Zn2TeSe in P-4m2 by Stillinger-Weber (force field) => highest zone-centre vibration of the computed cell 313.5 cm⁻¹, energy of mixing from ZnTe and ZnSe in the F-43m structure 16.90 meV/atom